First-principles data

When the Sc4O5 (001) surface in I4/m (film thickness 4.3 Å) is calculated with r2SCAN meta-GGA (remark: doubtful: the gap is so narrow that the bands may be crossed or inverted), the calculated smallest valence-to-conduction band gap at the same k-point is 0.220 eV.